DFT results

Q: What does ωB97M-V//ωB97X-D3(BJ) give for the gas-phase fragmentation of precursor ion [Cu(PF3)]⁻ to product ion [PF3]⁻ by neutral loss of Cu (remark: not checked against measurements)?
A: The fragmentation energy at 0 K is 1.91 eV.

Q: What does r2SCAN give for interstitial Mn (Mn(i)) in ZrO2 in P42/nmc (remark: this charge state isn't settled)?
A: The QTAIM charge of the Mn atom with the defect in the +7 charge state is 1.97 e, the QTAIM charge of the Mn atom with the defect in the +6 charge state is 1.91 e, the QTAIM charge of the Mn atom with the defect in the +4 charge state is 1.90 e, the QTAIM charge of the Mn atom with the defect in the +3 charge state is 1.62 e, the QTAIM charge of the Mn atom with the defect in the +2 charge state is 1.41 e and the QTAIM charge of the Mn atom with the defect in the +1 charge state is 1.11 e.

Task: estimate the r2SCAN result for Cu on Ti's site in Ti in P63/mmc.
Answer: local magnetic moment on Cu 0.0 Bohr magnetons, relaxation volume -6.4 Å^3 and shortest Cu-Ti interatomic distance 2.82 Å

Task: estimate the ωB97M-V//ωB97X-D3(BJ) result for the gas-phase dissociative ionization e⁻ + SOBr → SBr⁺ + O + 2 e⁻ (remark: not checked against measurements).
Answer: thermochemical threshold at 0 K 14.02 eV

Q: What does HSE06 give for the O-site N dopant in amorphous InGaZnO (In/Ga/Zn = 1/4/1) (O site originally coordinated by two Ga at 1.83 and 1.87 Å and one In at 2.25 Å) (remark: a learned potential made the glass; not checked against measurements, and a related check on crystals missed; a single hole may be bound too weakly; one site in one model)?
A: The effective correlation energy U is 0.79 eV.

Q: What does RPBE//r2SCAN+rVV10 give for the reaction Al* + 3 F* + HBr(g) → Al vacancy + AlF2Br(g) + HF(g) at a top Al atom (originally bonded to 4 F and 2 O) on amorphous AlOF (in a rebuilt form of the surface, 1.39 nm² cell) (remark: r2SCAN+rVV10 missed its lab check on which materials etch; one site of one small amorphous model)?
A: The overall reaction energy per atom removed is 3.23 eV.

Q: What does ωB97M-V//r2SCAN+rVV10 give for the reaction Ru(dmbd)(CO)3 → Ru(dmbd)(CO)2* + CO (Ru(dmbd)(CO)3 = tricarbonyl(2,3-dimethylbutadiene)ruthenium) at a full inhibitor layer of acetylacetone (enol) (bound by Hacac + NH2* → C5H7O2* + NH3; 3.4 per nm²), less one molecule per cell, on amorphous Si3N4 with 4.3 NH2 and 4.3 NH per nm² (1.16 nm² cell) (remark: not checked against measurements; a higher saddle may lie on the way; a spectator ligand has slipped on or left its metal; from a constrained structure, not a true saddle; its edge-sharing tetrahedra may be unusually reactive; one patch of a glass that a learned potential made; the constraint may raise the top; the slab has a lower form; the true top may be higher)?
A: The energy of the transition state with respect to the separated reactants is 2.70 eV, the activation barrier from the adsorbed state is 3.56 eV and the change in transition-state energy due to the inhibitor (inhibited − uninhibited, most favorable site on each) is 1.45 eV.

Task: estimate the r2SCAN result for the Ga-C pair (GaAl–CAl) in corundum (Al2O3) (charge +1, C1 symmetry, local vibrational mode: the 2nd highest of 3).
Answer: fraction of the mode's kinetic energy localized on the defect's C atom 0.75, proportion of the vibrational mode's kinetic energy carried by an O neighbour 1.30 Å away from the C of the defect (greater share of 2 such neighbours) 0.12, fraction of the mode's kinetic energy on an O atom 1.30 Å from the defect's C (smaller fraction of 2 such atoms) 0.09 and vibration angle of the defect's C atom with respect to the c-axis 90 °

Q: What does HSE06 on r2SCAN geometries give for an In atom (bonded to 5 O at 2.02 to 2.30 Å) (the higher in coupling of 2 such) in amorphous indium zinc oxide with an atomic In:Zn ratio of 1:1 (defect-free quenched configuration #1) (remark: such values missed their lab check, which had only other elements; a learned potential made the glass)?
A: The quadrupole coupling constant C_Q of ¹¹⁵In is -191 MHz.

Task: estimate the HSE06 on r2SCAN+rVV10 geometries result for a 5-layer stack of MoS2 in AbA BcB CaC AbA CaC stacking (site letters run upward through the stack, cations lowercase and anions uppercase) (remark: not checked against measurements).
Answer: V_2 − V_1 (mean electrostatic potential at each layer's atoms, layers numbered from the bottom) -43.3 mV, V_3 − V_2 (mean electrostatic potential at each layer's atoms, layers numbered from the bottom) -51.4 mV, V_4 − V_3 (mean electrostatic potential at each layer's atoms, layers numbered from the bottom) -50.8 mV and V_5 − V_4 (mean electrostatic potential at each layer's atoms, layers numbered from the bottom) 42.3 mV

Task: estimate the transition-state theory on ωB97M-V//r2SCAN+rVV10 result for dicarbonyl(cyclopentadienyl)(ethyl)ruthenium adsorbed on H-terminated Si(100)-(2×1), one H per surface dimer atom (1.18 nm² slab cell, gas phase at 10 Pa) (remark: not checked against measurements).
Answer: log10 θ_eq of the intact molecule at 250 °C, neglecting reactions -8.4

Q: What does r2SCAN+rVV10 give for HfO2 (amorphous, initially bare) after HBr adsorption to a surface coverage of 7.5 per square nanometer (surface unit cell of 1.20 nm²) (remark: a rebuilt layer, which a real surface needn't reach; one patch of a glass that a learned potential made)?
A: The mean Bader charge per added bromine atom bonded to 1 Hf is -0.58 e and the mean Br-Hf bond length for added Br bonded to 1 Hf is 2.500 Å.

Q: What does RPBE ΔSCF on r2SCAN+rVV10 geometries give for a Si atom (bonded to H and 3 Cl) of intact adsorbed SiHCl3 on clean (110) surface of RuAl (coverage = 1.00/nm2) (remark: not checked against measurements; at best metastable, as a reacted form is lower)?
A: The Si 2p3/2 binding energy shift vs. gaseous SiHCl3 (reference Si bonded to H and 3 Cl) after adding the work function of the surface without the adsorbate is -1.95 eV.

Q: What does r2SCAN with HSE06 band edges give for Si on Zr's site in HfZrO4 in Cmmm (in the growth that favours it most, with chemical potentials relative to the elements of -7.11 eV for Si and -9.04 eV for Zr) (remark: the host itself is unstable; the chemical potentials are unsure; not checked against measurements)?
A: The formation energy E_f of the defect with charge +2 for a Fermi level at the top of the valence band is 1.21 eV, the formation energy E_f of the defect with charge 0 for a Fermi level at the top of the valence band is 2.30 eV and the formation energy with the Fermi level at midgap is 2.30 eV.

Q: What does LDA on r2SCAN+rVV10 geometries give for Gd on the Al site at the 180° domain boundary on the (10-10) plane in wurtzite AlN (zigzag inversion domain boundary (IDB*), charge state q = 0, one defect per 93 Å² of wall, planar wall motion) (remark: not checked against measurements)?
A: The energy barrier for the domain wall to step through the defect in the easier direction is 3.131 eV, the energy barrier for the domain wall to step through the defect in the harder direction is 3.242 eV, the highest overall energy barrier for domain-wall motion past the defect in the easier direction is 3.217 eV, the overall DW propagation barrier across the defect site (harder direction) is 3.245 eV and the intrinsic domain-wall motion barrier (no defect) for the same wall area is 2.976 eV.

Task: estimate the scalar-relativistic r2SCAN result for an isolated pair of neutral Al and Mo atoms (lowest electronic state found, spin-unrestricted).
Answer: ⟨S²⟩ at 1.8 Å 3.86, ⟨S²⟩ at 2 Å 8.87, ⟨S²⟩ at 2.2 Å 9.01 and ⟨S²⟩ at 2.4 Å 9.20

Q: What does PBEsol + Boltzmann transport with a constant relaxation time give for YMgZn in P-62m (r2SCAN structure) (remark: the same calculation in r2SCAN missed its lab check on Hall coefficients for a constant mean free path; so anisotropic that a polycrystal's value can lie far from the mean)?
A: The ordinary Hall effect (OHE) coefficient in a weak a-axis magnetic field at 295 K (negative for electrons) is 1.61 ×10⁻¹⁰ m³/C, the ordinary Hall coefficient R_0 in the low-field limit (T = 295 K, H ∥ c, negative for electrons) is 20.7 ×10⁻¹⁰ m³/C and the direction-averaged ordinary low-field Hall coefficient R_H at 295 K (negative for electrons) is 7.98 ×10⁻¹⁰ m³/C.

Task: estimate the r2SCAN+rVV10 result for CaTiO3 perovskite (1 Ga replacing Ti, 1 H interstitial, 8-f.u. cell) (most stable configuration found, fully relaxed cell, P1 symmetry) (remark: not checked against measurements).
Answer: relative contribution of O orbitals to the VB edge 0.93 and Ti weight at the conduction band minimum (CBM) 0.96

Q: What does HSE06 on r2SCAN geometries give for an O atom (bonded to 1 In, 2 Ga and 1 Zn; 2.76 Å from the defect) at an O vacancy holding one H (charge -1; as H on metal; the missing O was bonded to 1 In, 1 Ga and 2 Zn; nearest metals Zn at 1.7 Å, Ga at 2.0 Å, Zn at 2.3 Å, In at 2.5 Å and Zn at 3.2 Å) in amorphous InGaZnO4 of low density (4.75 g/cm³) (remark: such values missed their lab check; a learned potential made the glass; it may ionize in a larger cell; metals trap two of the electrons, and in HSE06 such forms are almost never as stable as charge +1; the sign means little, as η is near 1)?
A: The ¹⁷O C_Q is 2.42 MHz.

Q: What does r2SCAN+rVV10 give for pseudomorphic Rh/Ta(110) (3 monolayers)?
A: The surface work function is 4.64 eV, the min. distance, first deposited layer to substrate tantalum atoms is 2.59 Å, the average Bader charge of the first-layer atoms is -0.52 e, the surface-layer spin moment per atom, magnitude, from Hirshfeld analysis is 1.41 Bohr magnetons and the ε_d − E_F (top layer) is -1.72 eV.

Task: estimate the a collision-limit estimate on ωB97M-V//PBE0-D3(BJ) result for the gas-phase reaction Sn(NCO)4 → Sn(NCO)3 + NCO (remark: not checked against measurements).
Answer: log10 of an upper bound on the high-pressure rate constant in s⁻¹ at 200 °C -20.4, log10 of an upper bound on the high-pressure rate constant in s⁻¹ at 300 °C -13.7 and log10 of an upper bound on the high-pressure rate constant in s⁻¹ at 400 °C -9.0

Q: What does harmonic transition-state theory on rev-vdW-DF2 give for dissociation of adsorbed SiHCl into SiH* and Cl* on Si-terminated Mo3Si(110) (remark: this method missed its lab check on barriers)?
A: The log10 k_fwd (s⁻¹) at 200 °C is 8.3, the log10 k_fwd (s⁻¹) at 300 °C is 9.1, the log10 k_fwd (s⁻¹) at 400 °C is 9.7 and the log10 k_b (s⁻¹ per site, unit coverages) at 300 °C is 9.5.

Task: estimate the B3LYP-D4/C-PCM with no outer waters result for [La(H2PO4)(H2O)8]²⁺(aq) (tricapped trigonal prismatic, singlet, ligand bound by 1 phosphoryl O, protonated at phosphoryl O ×2; ligand, in any protonation state: phosphate).
Answer: largest harmonic vibrational wave number ν̃ 3842 cm^-1

Task: estimate the PBE0-D3(BJ)//ωB97X-D3(BJ) result for gaseous Nb(NtBu)(OH)⁻ (quartet, anion of: (tert-butylimido)(hydroxo)niobium) (remark: the doublet is spin-contaminated, so the true gap may differ much; a ground state's spin is unsure).
Answer: electronic energy of the S = 1/2 state relative to the S = 3/2 state 0.18 eV

Q: What does scalar-relativistic r2SCAN give for an isolated pair of neutral Ag and Cd atoms (lowest electronic state found, positive if the Cd end is positive)?
A: The dipole at 0.8 Å internuclear separation is 0.31 D, the dipole at 0.9 Å internuclear separation is -0.56 D, the dipole at 1 Å internuclear separation is -1.08 D, the dipole at 1.1 Å internuclear separation is -0.38 D, the dipole at 1.2 Å internuclear separation is -0.40 D and the dipole at 1.3 Å internuclear separation is -0.16 D.

Task: estimate the scalar-relativistic r2SCAN result for a single gas-phase pair of neutral Na and Lu atoms (putative electronic ground state).
Answer: E(HOMO) at a distance of 0.25 Å -3.87 eV, E(HOMO) at a distance of 0.3 Å -4.86 eV, E(HOMO) at a distance of 0.35 Å -5.92 eV, E(HOMO) at a distance of 0.4 Å -4.99 eV, E(HOMO) at a distance of 0.45 Å -4.23 eV and E(HOMO) at a distance of 0.5 Å -3.55 eV

Task: estimate the RPBE//rev-vdW-DF2 result for atomic H on H-precovered Rh(111) (7.6 H/nm²) (1.57 nm² surface supercell) (remark: the same calculation in rev-vdW-DF2 missed its lab check on clean surfaces).
Answer: ΔE_form, H2(g) reference -0.34 eV

Q: What does vdW-DF2 give for ZrCl4 adsorbed on the clean Cu(100) surface (adsorbed as the whole molecule, 0.99 per square nanometre) (remark: the same calculation in r2SCAN+rVV10 missed its lab check)?
A: The adsorption energy E_ads (negative = exothermic) is -0.50 eV.

Task: estimate the ωB97X-D3(BJ) result for gaseous GaMe(OH)⁺ (singlet, cation of: hydroxo(methyl)gallium).
Answer: d(Ga–C) 1.902 Å, d(Ga–O) 1.701 Å and angle C-Ga-O 173 °

Task: estimate the r2SCAN with semicore states result for an O atom (bonded to 3 In and 1 Zn at 2.01 to 2.23 Å) in amorphous In-Ga-Zn-O (In:Ga:Zn = 3:2:1) (defect-free quenched configuration #2) (remark: such values missed their lab check; a learned potential made the glass).
Answer: ¹⁷O C_Q 3.97 MHz

Q: What does RPBE on r2SCAN+rVV10 geometries give for a shorted capacitor of tetragonal (P4mm) BaTiO3 (001) between Pt(001) electrodes (9 cation planes thick, ending in BaO, fcc Pt strained to fit the film, abrupt single-domain model) (remark: the same calculation in r2SCAN+rVV10 missed its lab check; the film is so thin that its interfaces distort its middle; includes any change in the interface's bonding)?
A: The change in electron barrier height on polarisation reversal (pointing away from the electrode minus towards it) is -0.22 eV.

Q: What does HISS give for the Si-for-C substitution in the near-interface region of the SiO2/4H-SiC(11-20) stack (on the 4H-SiC side, 2.0 Å from interface 2, site with 4 Si nearest neighbors) (remark: one site in one model; a metastable level in HSE06; the same calculation in HSE06 missed its lab check)?
A: The +1/0 trap level above the valence band edge of 4H-SiC is 0.85 eV.